1. cleavage of H from the cyclic adsorbate cyclo[C(C(C)(CH2))CH(O)CHC(C)CHCH]*, leaving cyclo[C(C(C)(CH2))CH(O)CC(C)CHCH]* and H*, on Ru(0001): r2SCAN+rVV10//rev-vdW-DF2 (remark: the same calculation in rev-vdW-DF2 missed its lab check) activation energy from the adsorbed reactant 1.49 eV
2. H atom transfer from adsorbed CHNH to the Si-terminated (112) surface of tetragonal WSi2, leaving HCN*: rev-vdW-DF2 (remark: this method missed its lab check) activation energy from the adsorbed reactant 1.04 eV
3. surface reaction SiH2I_ads → SiHI_ads + H_ads on NiSi(010) terminated by both Ni and Si atoms (axis convention b < a < c): r2SCAN+rVV10//rev-vdW-DF2 (remark: the same calculation in rev-vdW-DF2 missed its lab check; the barrier may be too low, as DFT didn't follow the whole path) activation energy from the adsorbed reactant 0.28 eV
4. surface reaction CHC(O)CCHCHC_ads → CCHCHCCO_ads + CH_ads over Rh(211): r2SCAN+rVV10//rev-vdW-DF2 (remark: the same calculation in rev-vdW-DF2 missed its lab check; the slab's lower magnetic state isn't used) activation energy from the adsorbed reactant 1.09 eV